Computed values

Task: estimate the DFT-r2SCAN result for Na2W2O7 [Cmce].
Answer: r2SCAN electronic dielectric constant 3.09

Task: estimate the DFT-r2SCAN result for Li2CdTiTe4 [I-42m].
Answer: r2SCAN electronic dielectric constant 6.97

Q: What does DFT-r2SCAN give for Ti12GeW2O32 [Fmmm]?
A: The r2SCAN electronic dielectric constant is 6.33.

Task: estimate the DFT-r2SCAN result for NaLiCuP [Pmn21].
Answer: r2SCAN electronic dielectric constant 7.30